First-principles data

We ran DFT (PBEsol) on VSe (vanadium(II) selenide) (P63/mmc) (constrained to the NiSe lattice) and found that its lowest Γ-point phonon frequency excluding acoustic modes (imaginary reported as negative) is 212.8 cm-1.
We ran DFT (PBEsol) on AlIn2N3 (I-4m2) (uniaxial strain ∥ [001]: +2.4%) and found that its mean ε_trans is -0.908 %.